Computed values

Q: What does ωB97X-D3(BJ) give for the product complex of the gas-phase ligand exchange SiF3CH2CH3 + Zn(C2H5)2 → SiF2(CH2CH3)2 + Zn(C2H5)F (singlet)?
A: The r_Zn–F (bond formed during the reaction) is 1.79 Å and the Mayer bond index of the Zn-F bond that the reaction creates is 0.70.